RPBE gives the (201) Ta3B2 surface in P4/mbm a DFT-RPBE NH adsorption energy of -1.33 eV, a DFT-RPBE NH2 adsorption energy of -1.27 eV and an E_ads(NH) − E_ads(NH2) (RPBE) of -0.06 eV.